Simulation summary

Q: What does HSE06 on r2SCAN geometries give for an O atom (bonded to 2 In and 1 Ga; 3.65 Å from the defect) at interstitial H (charge +1; as a hydroxyl; nearest metals In at 2.3 Å, Ga at 2.4 Å, In at 2.5 Å, Ga at 2.6 Å and Ga at 2.9 Å) in amorphous InGaZnO4 (remark: such values missed their lab check; a learned potential made the glass)?
A: The electric quadrupole coupling constant C_Q of the O-17 nucleus is 4.36 MHz.

Q: What does RPBE on rescaled r2SCAN geometries give for an unsupported 0.23-nm-thick nanosheet with (111) faces, made of Al (space group Fm3̄m, cubic) (1 monolayer, 300 K, transport along [12̄1]) (remark: not checked against measurements)?
A: The ballistic-limit G/W (chemical potential shift Δμ = -0.2 eV) is 6.17 G₀/nm, the ballistic-limit G/W (chemical potential shift Δμ = -0.1 eV) is 6.41 G₀/nm, the ballistic-limit G/W (chemical potential shift Δμ = +0.1 eV) is 6.45 G₀/nm and the ballistic-limit G/W (chemical potential shift Δμ = +0.2 eV) is 6.29 G₀/nm.